First-principles data

formula	space group	case	functional	remark	result
AuNbF6	Fm-3m	-	DFT-LDA	-	E$_{form}$ -2.52 eV atom⁻¹
CdHg$_3$Se$_5$Zn	Imm2, orthorhombic	-	HSE06 hybrid DFT	-	calculated min. direct gap 0.540 eV
AlLaZn	P-6m2, hexagonal	-	HSE06 hybrid DFT	-	E$_{form}$ -0.47 eV atom⁻¹
Lu$_2$Se$_3$ (lutetium sesquiselenide)	C2/m, monoclinic	-	r2SCAN meta-GGA	-	density ρ 7.209 g/cm^3; mean distance to the closest neighbouring atom 2.790 angstrom; a-axis lattice constant 6.933 angstrom; unit-cell parameter b 12.00 angstrom; length of lattice vector c 6.898 angstrom; ∠(a, c) of the conventional cell 109.6 degrees
Al$_3$Co$_5$	Im-3m, cubic	-	r2SCAN meta-GGA	-	min. optical phonon freq. at Γ (imag. as negative) 156.3 cm⁻¹
Ge$_4$MoZr	Cmmm, orthorhombic	-	r2SCAN meta-GGA	-	electronic density of states near the Fermi level (within about 0.2 eV) 0.364 states/eV per atom; isotropically averaged Drude plasma energy 4.883 eV; mean ρ$_0$ × λ over crystal directions 14.56 10⁻¹⁶ Ω m²
Co$_2$Cu$_2$In$_2$TiZr	P-4m2, tetragonal	-	MACE-MPA-0 (machine-learned potential)	-	E$_{form}$ -0.19 eV atom⁻¹
PdPt$_6$Ti	P4/mmm, tetragonal	(001) biaxial strain, ε = +2%	r2SCAN meta-GGA	doubtful	total energy per atom referenced to zero strain 9.838 meV atom⁻¹
AlC$_3$Ga$_2$Zr$_6$	C2/m, monoclinic	-	r2SCAN meta-GGA	-	density ρ 6.096 g/cm^3; mean distance to the closest neighbouring atom 2.468 angstrom; a-axis lattice constant 5.761 angstrom; unit-cell parameter b 9.977 angstrom; length of lattice vector c 7.361 angstrom; ∠(a, c) of the conventional cell 105.1 degrees
RbK2Cl3	P-3m1	-	WC+SOC	-	calculated energy band gap 4.92 eV
Ca$_3$Ga$_2$O$_6$	I4/mmm, tetragonal	at a pressure of 6 GPa	MN12-SX	-	calculated min. direct gap 4.452 eV
AsIn$_8$P$_7$	P3m1, trigonal	-	PET-OMat-S (machine-learned potential)	-	E$_{form}$ -0.23 eV atom⁻¹